Calculated properties

orthorhombic intermetallic LaAu (#63), (010) slab, 17.0 Å slab by PBE (remark: doubtful: it includes the strain energy of another functional's geometry) -> surface energy 0.90 J/m²
tetragonal zirconium silicide (Zr2Si) (#140), (101) slab, 10.3 Å slab by PBEsol -> surface energy 2.19 J/m²
beta-Sn (I41/amd), (110) surface, 8.4 Å film by PET-OMAD-S (machine-learned potential) -> surface energy 0.62 J/m² [experimental value: Sn (I41/amd): mean surface energy = 0.69 J/m²]
B2 CoSi, (110) slab, 11.7 Å slab by PBEsol -> surface energy 1.14 J/m²
tetragonal Bi2O2Se (#139), (101) slab, 7.4 Å slab by PBEsol -> surface energy 0.49 J/m²
trigonal ordered Cd0.5Zn0.5Se (#156), (11-20) slab, 4.1 Å slab by LDA -> surface energy 0.36 J/m²
YRh2Ge2 (I4/mmm), (100) surface, 4.1 Å film by PET-OMat-S (machine-learned potential) -> surface energy 1.40 J/m²
TiVO4 (Cmmm), (100) surface, 9.7 Å film by PBE (remark: doubtful: it includes the strain energy of another functional's geometry) -> surface energy 0.64 J/m²
PdNi2 (C2/c), (001) surface, 8.4 Å film by vdW-DF (remark: doubtful: it includes the strain energy of another functional's geometry) -> surface energy 1.48 J/m²
monoclinic HfO2 (P21/c), (010) surface, 7.8 Å film by MACE-MPA-0 (machine-learned potential) (remark: doubtful: the cell's symmetry or starting geometry may have kept it from a lower structure) -> surface energy 2.41 J/m²
beta-WP2, (010) slab, 11.2 Å slab by PBE -> surface energy 1.40 J/m²
rhombohedral InGaAsSb (#160), (11-20) slab, 8.5 Å slab by PBE (remark: doubtful: it includes the strain energy of another functional's geometry) -> surface energy 0.22 J/m²